First-principles data

| Crystal | System | Method | Remark | ¹¹⁵In quadrupole coupling C_Q (eQV_zz/h) [MHz] |
|---|---|---|---|---|
| amorphous In-Zn oxide (In:Zn = 1:2) | In atom (bonded to 5 O; 3.70 Å from the defect) at interstitial H (charge +1; as a hydroxyl; nearest metals Zn at 2.4 Å, Zn at 2.4 Å, Zn at 2.5 Å, Zn at 2.6 Å and In at 2.8 Å) | LAK on r2SCAN geometries | such values missed their lab check, which had only other elements; a learned potential made the glass | -201 |